Simulation summary

Within r2SCAN ΔSCF on r2SCAN+rVV10 geometries, a W atom (in Cl3HSW; bonded to 3 Cl and S, and to O of the surface) of the adsorbed product of the step O-WCl4* + H2S → O-WCl3(SH)* + HCl (earlier: WCl5 binds at O-H and loses Cl as HCl) on α-cristobalite SiO2(101) with 4.9 single silanols per nm² (coverage 0.61 per nm²) (remark: not checked against measurements; the product may have lower forms; about the mean of a spin-split line; less sure for a transition metal in a compound) is found to have a W 4f7/2 core-level shift with respect to W bound to 6 F atoms in gaseous WF₆ of -4.71 eV, a W 4f7/2 initial-state shift vs. W bound to 6 F in WF₆(g) of -2.83 eV and a core-hole screening part of the W 4f7/2 CLS relative to W coordinated to 6 F in an isolated WF₆ molecule of -1.88 eV.
A Pd_Mg center in MgZn₇Se₈ (magnesium zinc selenide) (F4̄3m, no. 216) (alloy with an ordered atomic arrangement) was studied in DFT-HSE06, where its most positive thermodynamically stable charge state equals 1 e and its q_min (lowest stable charge state) equals -1 e.
Within DFT-PBEsol, Ti diffusion along the Σ3 (112)[1-10] symmetric tilt grain boundary in bcc W (remark: the same calculation in r2SCAN missed its lab check) is found to have an energy of Ti in the substitutional position above its ground-state configuration there of 0.00 eV and a relative energy of the substitutional Ti–vacancy pair on W sites, referenced to the most stable Ti state there of 3.10 eV.
Within RPBE//rev-vdW-DF2, SiHCl₃ on Co/Si-terminated CoSi(100) with 8.5 preadsorbed Cl atoms/nm² (supercell area of 1.17 nm²) (remark: the same calculation in rev-vdW-DF2 missed its lab check on clean surfaces; the surface itself rearranges; a pose with a barely broken bond is lower; an adsorbed state may be short-lived; it may split as it lands; it binds differently on the clean surface) is found to have a coverage-induced change in adsorption energy from the clean surface (positive if weaker) of 0.20 eV.